Compound; Space group; System; Method; Calculated optical gap E_opt [eV]
Ba2B6O9(OH)4; P21; on the r2SCAN structure; r2SCAN with independent particles and HSE06's gap, where absorption reaches 1 per μm; 7.88